[PET-MAD-S 1.6 (machine-learned potential)] NbTaO₅ in No. 6, titanium atom occupying a niobium lattice site, 1-in-4 replacement: substitution energy = 0.9 eV
[MACE-MPA-0 (machine-learned potential)] Ti2Pt2GeSi in P-4m2, As substituting for Ge, 1 in 4: substitution energy = 0.5 eV
[DFT (PBEsol)] Al₂Ga₅PAs₆ in No. 8, antimony atom occupying an arsenic lattice site (site 5 of 6), 1-in-18 replacement (remark: doubtful): substitution energy = 0.6 eV
[MACE-MPA-0 (machine-learned potential)] AlGa₂As₃ in No. 156, iron atom occupying a gallium lattice site (site 1 of 2), 1-in-8 replacement: substitution energy = 1.6 eV
[DFT (PBE)] ordered Zr₀.₅Ti₀.₅Si in No. 31, hafnium atom occupying a titanium lattice site, 1-in-8 replacement: substitution energy = 0.0 eV
[r²SCAN+rVV10+SOC] Ti₂HfN₃ in No. 164, carbon atom occupying a nitrogen lattice site (next to 6 Ti), 1-in-12 replacement: substitution energy = 1.5 eV
[SCAN] LiSbTe₂ in No. 113, selenium atom occupying a tellurium lattice site, 1-in-16 replacement (remark: doubtful: it includes the strain energy of another functional's geometry): substitution energy = -0.3 eV
[PET-OMat-S (machine-learned potential)] Cs2CdSe2O6 in R-3m, Al substituting for Cd, 1 in 4: substitution energy = -2.5 eV
[DFT (PBEsol)] AlGaIn₂As₄ in No. 25, tin atom occupying a gallium lattice site, 1-in-4 replacement (remark: doubtful: it includes the strain energy of another functional's geometry): substitution energy = 1.1 eV
[MACE-MPA-0 (machine-learned potential)] α-tungsten disilicide, gallium atom occupying a silicon lattice site, 1-in-18 replacement: substitution energy = 0.9 eV
[DFT (PBE)] Si₄CGe₃ in No. 6, boron atom occupying a carbon lattice site (site 2 of 2), 1-in-4 replacement: substitution energy = -0.8 eV
[DFT (PBE)] NiSb₂O₄ in No. 135, bismuth atom occupying an antimony lattice site, 1-in-8 replacement (remark: not the ground state; doubtful: it includes the strain energy of another functional's geometry): substitution energy = 0.4 eV
[DFT (LDA)] stannite CZTSe, bromine atom occupying a selenium lattice site, 1-in-16 replacement (remark: doubtful: it includes the strain energy of another functional's geometry): substitution energy = -0.1 eV
[PET-OMat-S (machine-learned potential)] Sn₂Cu₃Ni₃ in No. 25, zinc atom occupying a copper lattice site (site 2 of 2), 1-in-12 replacement: substitution energy = 0.0 eV
[WC] lanthanum dititanate pyrochlore, vanadium atom occupying a titanium lattice site, 1-in-8 replacement (remark: doubtful: it includes the strain energy of another functional's geometry): substitution energy = 2.6 eV
[DFT (PBE)] AlGa₂ScO₆ in No. 146, germanium atom occupying an aluminum lattice site, 1-in-4 replacement (remark: doubtful: it includes the strain energy of another functional's geometry): substitution energy = 5.6 eV
[DFT (r2SCAN)] InAl3C3 in P-6m2, Pb substituting for In, 1 in 4 (remark: doubtful: it includes the strain energy of another functional's geometry): substitution energy = 0.8 eV
[DFT (PBEsol)] LiGaSe₂ (lithium gallium selenide) in No. 115, sodium atom occupying a lithium lattice site, 1-in-8 replacement (remark: doubtful): substitution energy = 0.6 eV
[DFT (PBE)] C15 Mo₂Zr, tungsten atom occupying a zirconium lattice site, 1-in-8 replacement: substitution energy = 1.6 eV
[DFT (LDA)] ordered Mo₀.₅W₀.₅S₂ in No. 187, antimony atom occupying a molybdenum lattice site, 1-in-4 replacement: substitution energy = 5.8 eV
[DFT (r2SCAN)] GeSi₂ in No. 8, arsenic atom occupying a silicon lattice site (site 8 of 8), 1-in-16 replacement (remark: doubtful: it includes the strain energy of another functional's geometry): substitution energy = 0.5 eV
[PET-OMat-S+D3(BJ) (machine-learned potential)] ordered Hf₀.₅Ti₀.₅S₂ in No. 164, scandium atom occupying a titanium lattice site, 1-in-4 replacement: substitution energy = -0.5 eV
[DFT (r2SCAN)] α-PbO2-type GeO2 in Pbcn, H substituting for O, 1 in 16: substitution energy = 5.0 eV
[DFT (LDA)] beta-lithium phosphate, sulfur atom occupying an oxygen lattice site (site 2 of 3), 1-in-16 replacement (remark: doubtful: it includes the strain energy of another functional's geometry): substitution energy = 4.0 eV
[PBE+D3] Ga5PAs4 in Cm, Si substituting for As (site 1 of 4), 1 in 20 (remark: doubtful: it includes the strain energy of another functional's geometry): substitution energy = 1.3 eV
[DFT (PBE)] In5AlP5As in P3m1, Ga substituting for Al, 1 in 4 (remark: doubtful: it includes the strain energy of another functional's geometry): substitution energy = 0.5 eV
[DFT (PBEsol)] ZnGeN2 in P3m1, Fe substituting for Ge, 1 in 9 (remark: doubtful: it includes the strain energy of another functional's geometry): substitution energy = 1.0 eV
[LAK] Ge5Si in Cm, In substituting for Ge (next to 2 Ge and 2 Si), under +1% of biaxial strain in the (001) plane, 1 in 25 (remark: doubtful: it includes the strain energy of another functional's geometry): substitution energy = 0.8 eV
[MACE-MPA-0+D3(BJ) (machine-learned potential)] Mg2CdZnO4 in P4mm, Cl substituting for O (next to 1 Cd, 1 Mg and 4 Zn), 1 in 16 (remark: doubtful: it relaxed to a cell whose proportions differ from the given one's by over 8%): substitution energy = 2.6 eV
[MACE-MPA-0 (machine-learned potential)] SnZn₂SiO₆ in No. 14, aluminum atom occupying a silicon lattice site, 1-in-4 replacement: substitution energy = -0.2 eV
[DFT (r2SCAN)] CdZn₂Mg₃O₆ in No. 157, copper atom occupying a zinc lattice site, 1-in-6 replacement: substitution energy = 2.7 eV
[PET-MAD-S 1.6 (machine-learned potential)] ordered Hf₀.₇₅Zr₀.₂₅C in No. 47, sodium atom occupying a zirconium lattice site, 1-in-4 replacement: substitution energy = 6.5 eV